a HfSnS4(1 1 0) slab (Imma, orthorhombic) (10.3 Å slab) was studied in vdW-DF (remark: doubtful: it includes the strain energy of another functional's geometry), where its surface energy per unit area equals 0.4 J m⁻².
Within MACE-MPA-0 (machine-learned potential), PtPd2Ni3Si3 (Amm2, orthorhombic) is found to have a Voigt–Reuss–Hill shear modulus of 60.76 GPa and an E_Hill of 164.0 GPa.
a PtNi2(0 0 1) slab (P2/m, monoclinic) (18.8 Å slab) was studied in DFT (PBEsol), where its near-Fermi-level density of states (DOS, window half-width ≈ 0.2 eV) equals 1.639 states/eV per atom, its spin polarization ratio near the Fermi energy equals -62.73 % and its largest atomic spin magnetic moment equals 0.801 μ_B.
Measurements on bulk CoTi (Pm-3m) find a band gap of 0 eV (a metal, no gap). Within r2SCAN meta-GGA, a B2 CoTi(1 1 0) slab (16.9 Å slab) (remark: doubtful) is found to have a calculated band gap of 0.0 eV.
Within DFT (PBEsol), a TaMoN2(11-20) slab (P3m1, trigonal) (7.7 Å slab) is found to have a surface energy per unit area of 1.4 J m⁻².
Within PET-OMAD-S+D3(BJ) (machine-learned potential), Ga2AlAs3 (Imm2, orthorhombic) is found to have a mean atomic volume of 22 Å³ per atom.
Ba8Bi2AsP (Amm2, orthorhombic) was studied in rev-vdW-DF2, where its mean atomic volume equals 42 Å³ per atom.
Within r2SCAN meta-GGA, the Cl(Se) defect in Cd4S2TeSe (Pmm2, orthorhombic) (substituted fraction x = 1/4) is found to have a substitutional energy of 0.5 eV.
a Fe3Sn(0001) slab (P6_3/mmc, hexagonal) (8.5 Å slab) was studied in DFT-LDA, where its near-Fermi-level density of states (DOS, window half-width ≈ 0.2 eV) equals 0.764 states/eV per atom, its spin polarization ratio near the Fermi energy equals -28.28 % and its largest atomic spin magnetic moment equals 2.226 μ_B.
The V(N)× defect (site 8 of 8) in ZrSi2N4 (Pm, monoclinic) (28 atoms per supercell) was studied in DFT (PBE), where its largest atomic shift in the host crystal equals 0.236 angstrom.
Within DFT (PBE), a HfSiC2(11-20) slab (R3m, rhombohedral) (9.9 Å slab) is found to have an ionization potential of 3.7 eV.
A 2D slab of Sb4SeSTe4 (Pm, monoclinic) (1 layer thick) was studied in r2SCAN+rVV10 (remark: doubtful), where its electron affinity equals 4.3 eV.
a CsHClF(0 1 0) slab (Ima2, orthorhombic) (3.4 Å slab) was studied in LAK (remark: doubtful: it includes the strain energy of another functional's geometry), where its surface energy per unit area equals 0.2 J m⁻².
Mg2Cd2S2TeSe (Pm) was studied in DFT (PBEsol), where its theoretical density equals 4.216 g cm⁻³, its mean distance to the closest neighbouring atom equals 2.530 angstrom, its lattice constant a equals 6.899 angstrom, its lattice constant b equals 4.248 angstrom, its c lattice constant equals 14.63 angstrom and its angle between the a and c axes of the conventional cell equals 90.07 deg.
a potassium tetrafluoroaluminate(1 0 0) slab (I-4m2, tetragonal) (7.3 Å slab) was studied in PBE+D3(BJ), where its calculated lowest direct band-gap energy E_dir equals 6.505 eV.
Within DFT-LDA, Pd3Pt2NiGe3 (Pm, monoclinic) is found to have a near-Fermi-level density of states (DOS, window half-width ≈ 0.4 eV) of 0.275 states/eV per atom.
TiVGe2Si2 (F222) was studied in DFT (PBE), where its ΔHf equals -0.4 eV atom⁻¹.
a Ge5Si3C2(11-20) slab (R3m, rhombohedral) (5.4 Å slab) was studied in DFT (PBEsol), where its near-Fermi-level density of states (DOS, window half-width ≈ 0.2 eV) equals 0.394 states/eV per atom.
Within PBE+D3(BJ), a sheet of In6TeSSe4 (Cm) (1 layer) (remark: doubtful) is found to have an electron affinity of 4.1 eV.
a Ni2Al5(1 0 0) slab (C2/m, monoclinic) (8.9 Å slab) was studied in EAM (force field), where its surface energy per unit area equals 1.4 J m⁻².
a Mg3H2Cl4(1 0 0) slab (I4/mmm, tetragonal) (7.3 Å slab) was studied in PBE+D3, where its calculated band gap equals 4.5 eV.
Within DFT (PBEsol), AlInPAs (I2_12_12_1, orthorhombic) is found to have a ΔHf of -0.3 eV atom⁻¹.
a cupric oxide(1 0 1) slab (P4_2/mmc, tetragonal) (7.6 Å slab) was studied in DFT (PBEsol), where its mean distance to the closest neighbouring atom equals 1.867 angstrom, its separation of the film's two opposite outermost atomic planes equals 6.108 angstrom and its minimum distance between any two atoms equals 1.830 angstrom.
Within DFT (PBE), In2GaAl2As5 (R3m, rhombohedral) (remark: without LO-TO splitting) is found to have an ω_max(Γ) of 355 1/cm.
Within vdW-DF-cx, a 2D slab of MoSSe (P-3m1, trigonal) (1 layer thick) (remark: doubtful) is found to have an ionization potential of 6.0 eV.
TaNb5O15 (P1) was studied in r2SCAN meta-GGA, where its average distance from Nb to its 5 nearest neighbors equals 1.973 angstrom.
Within HSE03, the (11-20) surface of InGaAlP3 (P3m1) (7.9 Å film) is found to have an electron affinity of 4.0 eV.
Within optB88-vdW, NbW3Se8 (P-6m2, hexagonal) is found to have a near-Fermi-level density of states (DOS, window half-width ≈ 0.4 eV) of 0.240 states/eV per atom.
Within DFT (PBE), a (11-20) slab of chromium diboride (slab thickness of about 7 Å) is found to have a net magnetic moment μ of 0.0 μ_B/atom.
Within RPBE, a WSiO4(1 1 0) slab (I4_1md, tetragonal) (8.7 Å slab) is found to have an electron affinity of 4.2 eV.
a WMo(1 0 0) slab (C2/m, monoclinic) (8.9 Å slab) was studied in DFT (PBEsol), where its WF equals 4.8 eV.
InAsS4 (P2/m) was studied in PBE+D3(BJ), where its mean atomic volume equals 20 Å³ per atom.